Simulation summary

formula & symmetry & system & method & lattice thermal conductivity (a) [W/(m K)] & lattice thermal conductivity (b) [W/(m K)] & lattice thermal conductivity (c) [W/(m K)] \\
\hline
O$_{9}$P$_{3}$Pd & #2 & 300 K & DFT (r2SCAN) & 4.4 & 4.0 & 5.5 \\